Formula; Space group; System; Theory; Result
AuPSr; P6_3/mmc; (11-20) face, 4.3 Å film; r2SCAN; "mean nearest-neighbor separation 2.604 Å; geometric slab thickness excluding atomic radii 2.177 Å; shortest interatomic distance d_min 2.390 Å"
Al7Ta6; -; (10-11)-oriented slab, about 13 Å thick, with Ge for the outermost Al; PBEsol; "mean nearest-neighbor separation 2.626 Å; out-of-plane distance between the outermost atoms 12.63 Å; nearest-neighbour distance from a substitution site to the rest of the slab 2.712 Å"
AsP2Ta3; P-6m2; (11-20) face, 8.3 Å film; r2SCAN; "mean nearest-neighbor separation 2.498 Å; geometric slab thickness excluding atomic radii 7.458 Å; shortest interatomic distance d_min 2.441 Å"
Te; Pm-3m; (001) face, 9.5 Å film; r2SCAN; "mean nearest-neighbor separation 3.022 Å; geometric slab thickness excluding atomic radii 6.045 Å; shortest interatomic distance d_min 3.022 Å"
Cu2Hf; P6/mmm; (11-20) face, 8.4 Å film; r2SCAN; "mean nearest-neighbor separation 2.546 Å; geometric slab thickness excluding atomic radii 6.364 Å; shortest interatomic distance d_min 2.387 Å"
Hg3MgSeTe3; R3m; (11-20) face, 9.1 Å film; r2SCAN; "mean nearest-neighbor separation 2.707 Å; geometric slab thickness excluding atomic radii 7.694 Å; shortest interatomic distance d_min 2.579 Å"
I4O3W2; C2/m; nanosheet, 1 layer; r²SCAN+rVV10; "mean nearest-neighbor separation 2.260 Å; out-of-plane distance between the outermost atoms 5.448 Å; lattice constant a 7.492 Å; b lattice parameter 15.01 Å"
AuMg2Sn; P4/mmm; (110) face, 13.8 Å film; r2SCAN; "mean nearest-neighbor separation 2.863 Å; geometric slab thickness excluding atomic radii 11.47 Å; shortest interatomic distance d_min 2.749 Å"